Simulation summary

We ran PBEsol on r2SCAN geometries on Mn impurity in hexagonal rhenium (Re) (space group P6$_3$/mmc, No. 194) (remark: the same calculation in r2SCAN missed its lab check on differences between solutes) and found that its equilibrium activation energy of diffusion by vacancies, from its most stable site is 5.03 eV.